First-principles data

Calculations on CoCu [C2/m] with PET-OMat-S (machine-learned potential) yield a volume of 11.4 Å³/atom.
With GGA-PBEsol, we obtain for La2SbBi [R-3m] a volume of 34.4 Å³/atom.
Calculations on a (11-20)-oriented CuNbO3 surface [R-3c] (10.3 Å film) with rev-vdW-DF2 (remark: doubtful: it includes the strain energy of another functional's geometry) yield a surface energy of 0.89 J/m2.
Calculations on a silicon atom occupying an antimony lattice site (SiSb) (next to 3 Al and 1 In) in ordered In0.5Al0.5Sb [R3m] (1 in 14) with GGA-PBEsol (remark: doubtful) yield a substitution energy of 0.91 eV.
With LDA, we obtain for the (111) surface of Cs2SnI6 [Fm-3m] (7.0 Å film) an electron affinity of 5.38 eV.
Calculations on a two-dimensional (2D) nanosheet of tetragonal SnO (1 layer) with rev-vdW-DF2 yield an energy of formation of -1.36 eV/atom.
Calculations on La2ScInO6 [P21/c] with HSE yield a computed band gap of 5.99 eV.
With GGA-PBEsol, we obtain for a platinum atom occupying a copper lattice site (PtCu) in MoSi2-type Hf2Cu (under -0.8% of biaxial strain in the (001) plane, 1 in 9) a lattice constant a of 3.109 Å, a mean distance from the doped site to its 12 nearest neighbours of 2.910 Å and a change in volume per atom of 0.476 %.